Computed values

| Crystal | Space group | Method | Remark | Energy of mixing from Sr2Pd4SnGe3 and Sr2Au4SnGe3 in the P-4m2 structure [meV/atom] |
|---|---|---|---|---|
| Sr4Pd3Au5Sn2Ge6 | Fmm2 | SG4 | doubtful: it includes the strain energy of another functional's geometry | 2.400 |